First-principles data

compound; space group; case; method; remark; result
CH4* → CH3* + H* on the Ni/Si-terminated NiSi(010) surface (lattice parameters b < a < c); -; -; rev-vdW-DF2; this method missed its lab check; "activation energy from the adsorbed reactant 1.24 eV; apparent activation energy relative to the gas-phase reactant 1.12 eV"
GaInO4Zn; P2/m; Hf–vacancy defect pair (Hf_In–V_In), Ga and Zn ordered in rows, charge -1, spin 1/2, on the In site with 6 O at a mean 2.19 Å and the In site with 6 O at a mean 2.19 Å, about C1 symmetry, nucleus: Zn with 5 O at 1.97 to 2.20 Å, 2.02 Å from the atom with the most spin; HSE06; the isotropic part lacks core polarization; "⁶⁷Zn HFC tensor eigenvalue of least magnitude -13.7 MHz; intermediate-magnitude principal value of the ⁶⁷Zn hyperfine tensor -19.4 MHz; zinc-67 hyperfine interaction along the principal axis of strongest coupling -19.9 MHz"
monoclinic HfO2; P21/c; interstitial C atom, spin state with total moment 0 μB for defect charge +4 and 1 μB for defect charge +3, metastable form of the defect at charge +3; r2SCAN; "one charge is never the lowest (negative U); the host also self-traps holes; such energies were too low in their lab check"; vertical transition energy for radiative hole capture, initial charge state +3 2.55 eV
LuRu2Si2; I4/mmm; r2SCAN lattice parameters and atomic positions; HSE06 + Boltzmann transport with a constant mean free path; the same calculation in r2SCAN missed its lab check; "apparent carrier concentration from the magnitude of the mean Hall coefficient at 295 K 4.23 ×10²² cm⁻³; Hall mobility at 295 K normalized to a 1 nm mean free path 1.08 cm²/Vs"
the gas-phase dissociative electron attachment e⁻ + MnCp(OH) → MnCp + OH⁻; -; -; B2GP-PLYP-D3(BJ)//ωB97X-D3(BJ); not checked against measurements; thermochemical threshold at 0 K 2.41 eV
AlAs; -; interstitial N atom; DD-RSH-CAM; "a lower state may be missing; this method missed its lab check on levels"; "zero-phonon transition energy for hole capture by the q = -1 defect 1.30 eV; E_rel (h⁺ capture at q = -1) 0.52 eV; avg. phonon energy (h⁺ capture at q = -1) 40 meV; Huang–Rhys factor (lower bound) for hole capture in the -1 charge state 13.1; classical hole capture barrier (q = -1) 0.29 eV; emission peak energy for radiative hole capture in charge state -1 0.78 eV"
the reaction SiBrI2* → SiBrI* + I* on Si-terminated C49-TiSi2(021) (axes a < c < b); -; -; harmonic transition-state theory on RPBE//rev-vdW-DF2; "the surface itself rearranges; an adsorbate has partly split; further bonds break past the saddle"; "log10 k_fwd (s⁻¹) at 200 °C 11.3; log10 k_fwd (s⁻¹) at 300 °C 11.5; log10 k_fwd (s⁻¹) at 400 °C 11.6"
the gas-phase dissociative ionization e⁻ + SnMeF3 → SnF3⁺ + CH3 + 2 e⁻; -; -; r2SCAN-D4//ωB97X-D3(BJ); not checked against measurements; thermochemical threshold at 0 K 12.96 eV
single Mg atom adsorbed at a close-packed step of Mo(110); -; -; transition-state theory on PBEsol with r2SCAN+rVV10's prefactor; the same calculation in r2SCAN+rVV10 missed its lab check on barriers; "rate constant k(25 °C) per path for terrace hops 1.5e+09 s⁻¹; rate constant k(100 °C) per path for terrace hops 6.7e+09 s⁻¹; rate constant k(250 °C) per path for terrace hops 3.8e+10 s⁻¹; rate constant k(400 °C) per path for terrace hops 1e+11 s⁻¹"
wurtzite-type Al0.75Sc0.25N with lanthanum substituted on 16.7% of the cation sites; -; film orientation (0001), +2% biaxial strain, single quasi-random Al28Sc12La8N48 supercell, lowest unconstrained path located for switching 48 formula units; HSE06 on r2SCAN+rVV10 geometries; not checked against measurements; polarization switching barrier 17.5 meV per formula unit
bare W(110); -; "surface W atom (bonded to 10 W, and to S and F of the adsorbate; level with the adsorbate-free surface's top heavy atom) beside reacted SF6 (split into FS (on W) and 5 × F (on W)), coverage 0.88 per nm²"; r2SCAN ΔSCF on r2SCAN+rVV10 geometries; "its lab check passed, but had no case like this; other products may be lower"; "W 4f7/2 XPS peak position on a Fermi-referenced binding-energy scale calibrated with one measured line 31.40 eV; W 4f7/2 chemical shift referenced to the substrate's own W 4f7/2 line 0.01 eV; W 4f7/2 XPS shift due to initial-state effects, measured from the substrate's own peak 0.19 eV; ΔBE_final(W 4f7/2) vs. substrate peak -0.18 eV"
α-quartz SiO2; P3221; interstitial Fe, charge +2, spin 2, about C1 symmetry, nucleus: Si with 4 O at 1.58 to 1.67 Å, 2.85 Å from the atom with the most spin, mean of 2 alike; HSE06; the isotropic part lacks core polarization; "weakest principal silicon-29 hyperfine coupling -0.01 MHz; intermediate-magnitude principal value of the ²⁹Si hyperfine tensor 0.20 MHz; largest-magnitude principal value of the ²⁹Si hyperfine tensor -1.89 MHz"
Al3Ru2; I4/mmm; aluminum atoms randomly occupying ruthenium lattice sites, defect-to-lattice-site ratio 6.0:100, corresponding to 15% of the ruthenium positions; r2SCAN on PBEsol geometries; -; "approximate percentage of the projected density of states at EF on Al atoms 16 %; approximate percentage of the projected density of states at EF on Ru atoms 84 %"
β-CSi; -; B-on-C substitution, 3C polytype, charge +1, spin 1, about C3v symmetry, nucleus: C with 4 Si at 1.86 to 1.89 Å, 3.17 Å from the atom with the most spin, mean of 3 alike; HSE06; the ground state is unsure; "¹³C isotropic hyperfine parameter a_iso 0.83 MHz; dipolar part of the ¹³C hyperfine interaction, (A∥ − A_iso)/2 1.80 MHz; spin density integrated over the atom's Voronoi cell 0.028 electrons; spin-up minus spin-down s occupation in the atom's PAW sphere 0.001 electrons; net p-electron spin within the atom's projector augmented-wave sphere 0.017 electrons"
gas-phase reaction Ru(hfac)2 → Ru(hfac) + hfac; -; hfac: hexafluoroacetylacetonato; a collision-limit estimate on PBE0-D3(BJ); "not checked against measurements; a ground state's spin is unsure"; "log10 of an upper bound on the high-pressure rate constant in s⁻¹ at 200 °C -28.0; log10 of an upper bound on the high-pressure rate constant in s⁻¹ at 300 °C -19.2; log10 of an upper bound on the high-pressure rate constant in s⁻¹ at 400 °C -13.1"
SiH3 adsorbed on Si0.5Ge0.5(100)-(2×1), with one H on each dimer atom; -; coverage 0.82 per nm², intact; r2SCAN+rVV10; "one random arrangement of the alloy; at best metastable, as a reacted form is lower in r2SCAN+rVV10; a bond of the surface opens"; "Bader charge on the adsorbate (net, positive for electron loss) 0.01 e; vacuum level shift upon adsorption 0.03 eV; unsigned net spin moment of the adsorbate by Hirshfeld population analysis 0.09 μ_B"